First-principles data

r2SCAN meta-GGA predicts that Li2MgSb (F-43m, No. 216) (remark: the magnetic order is undecided) has a magnetization M of 0.18 μB/atom.
HSE06 hybrid DFT gives olivine magnesium orthogermanate a ΔEf of -2.41 eV per atom.
r2SCAN+rVV10 predicts that thallium bismuth telluride (R-3m, No. 166) has a ΔEf of -0.34 eV per atom.
rev-vdW-DF2 predicts that lead tellurite (P2_1/m, No. 11) has a magnetization M of 0.00 μB/atom.
isotropic Eliashberg theory in PBEsol gives CuLu2Si3 (Imm2, No. 44) a superconducting transition temperature from isotropic Eliashberg theory of 0.0 K.
GGA-PBEsol predicts that As2Co2Rb (I4/mmm, No. 139) has an intrinsic resistivity at 300 K of 23.0 μΩ·cm.
r2SCAN+rVV10 gives I5LiNa2 (C2/m, No. 12) an average volume per atom of 34.4 Å^3/atom.
a learned potential, harmonic, on a structure that the potential relaxed and DFT didn't predicts that CuI3Sr (I-4m2, No. 119) (element: Sr) has a MLIP-predicted lowest ω_opt(Γ) (< 0 if imaginary) of 13 1/cm, a highest Γ-point phonon frequency without LO-TO splitting (machine-learning potential) of 152 1/cm, a lowest phonon frequency at cell-doubling wavevectors from a machine-learning potential (negative if imaginary) of 6 1/cm, an imaginary soft-mode frequency from an ML potential (most negative value, 0 if none) of 0 1/cm, a maximum phonon frequency (machine-learning potential) of 184 1/cm and an average phonon frequency from a machine-learning interatomic potential of 81 1/cm.
r2SCAN meta-GGA gives Mo3S10Ti2 (P3m1, No. 156) a ΔEf of -1.16 eV per atom.
vdW-DF3-opt2 predicts that scandium monohydride (P4/nmm, No. 129) has a magnetization M of 0.00 μB/atom.
r2SCAN+rVV10 gives Cs2Se5Si2 (C2/c, No. 15) an average volume per atom of 33.7 Å^3/atom.
r2SCAN, averaged at 300 K predicts that Ba2HfS4 (I4/mmm) has a direction-averaged hole mass of 1.04 mₑ.